Computed values

tetragonal Y2PN (space group P4/mmm, tetragonal) was studied in DFT-LDA, where its G_VRH equals 86.70 GPa, its VRH-averaged elastic modulus E equals 209.5 GPa, its enthalpy of mixing ΔH_mix from the Fm-3m end members YN and YP equals 343.8 meV/atom, its Poisson's ratio from the Hill-averaged bulk and shear moduli equals 0.208, its polycrystalline longitudinal sound velocity equals 6.750 km s⁻¹ and its vt (polycrystal) equals 4.098 km s⁻¹.
Within PET-OMat-S (machine-learned potential), orthorhombic ScGaAl2N4 (space group Pmm2, orthorhombic) is found to have a G_VRH of 156.1 GPa and a VRH-averaged elastic modulus E of 377.5 GPa.
orthorhombic TaNbN2 (space group Pmm2, orthorhombic) was studied in PET-MAD-S 1.6 (machine-learned potential), where its G_VRH equals 215.3 GPa and its VRH-averaged elastic modulus E equals 513.0 GPa.
Within PET-OMat-S (machine-learned potential), orthorhombic Pd4Pt2Ge3 (space group Amm2, orthorhombic) is found to have a G_VRH of 35.48 GPa, a VRH-averaged elastic modulus E of 99.09 GPa, a maximum zone-centre vibrational frequency of the computational cell of 231.8 cm⁻¹, an enthalpy of mixing ΔH_mix from the P-62m end members Pt2Ge and Pd2Ge of -33.93 meV/atom, a Poisson's ratio from the Hill-averaged bulk and shear moduli of 0.397 and a polycrystalline longitudinal sound velocity of 4.125 km s⁻¹.
Within SevenNet-0 (machine-learned potential), hexagonal Hf4Zr3Al (space group P-6m2, hexagonal) is found to have a G_VRH of 12.84 GPa, a VRH-averaged elastic modulus E of 36.91 GPa, an elastic stiffness constant C11 of 118.2 GPa, an elastic stiffness constant C12 of 91.99 GPa, an elastic stiffness constant C13 of 92.15 GPa and an elastic stiffness constant C33 of 105.7 GPa.
monoclinic Sn4S3Se5 (space group Cm, monoclinic) was studied in MACE-MPA-0+D3(BJ) (machine-learned potential), where its G_VRH equals 19.03 GPa, its VRH-averaged elastic modulus E equals 47.34 GPa and its Poisson's ratio from the Hill-averaged bulk and shear moduli equals 0.244.
monoclinic Os2P2NCl (space group Pc, monoclinic) was studied in PET-OMAD-S (machine-learned potential), where its G_VRH equals 123.0 GPa and its VRH-averaged elastic modulus E equals 306.0 GPa.
rhombohedral Au6Cu (space group R-3m, rhombohedral) was studied in EAM (force field), where its G_VRH equals 25.61 GPa, its VRH-averaged elastic modulus E equals 73.31 GPa, its elastic stiffness constant C11 equals 210.4 GPa, its elastic stiffness constant C12 equals 157.7 GPa, its elastic stiffness constant C13 equals 148.3 GPa and its elastic stiffness constant C33 equals 285.2 GPa.